Computed values

Crystal	System	Functional	Remark	Result
amorphous InGaZnO4	Zn atom (neighbours O at 1.96, 2.01 and 2.10 Å; nearest metal Ga at 2.71 Å; 1.61 Å from the defect) at an O vacancy (charge +1; the missing O was bonded to 1 In, 1 Ga and 2 Zn; nearest metals Zn at 1.6 Å, Ga at 1.9 Å, Zn at 2.3 Å, In at 3.0 Å and Ga at 3.2 Å)	r2SCAN meta-GGA	not checked against measurements; a learned potential made the glass; the structure isn't a minimum in HSE06; the isotropic part lacks core polarization; this form is never the stable one in HSE06	contact hyperfine coupling to the Zn-67 nucleus 262 MHz; zinc-67 principal hyperfine parameter A of smallest magnitude 252 MHz; zinc-67 principal hyperfine parameter A of intermediate magnitude 255 MHz; principal ⁶⁷Zn HFCC (largest in magnitude) 279 MHz
amorphous-phase SiO2	one Cl2 molecule, at the top of the barrier for crossing a ring of 8 Si and 8 O at one periodic cell's bottleneck, centred 2.08 Å from the nearest atom of the undisturbed structure, closest gas–glass contact Cl–O 2.78 Å	r²SCAN+rVV10	a learned potential made the glass	sum of the net Bader charges of the molecule's atoms 0.02 e; molecular bond length 1.983 Å; max. glass-atom displacement 0.68 Å; ΔE_strain of the amorphous host 0.81 eV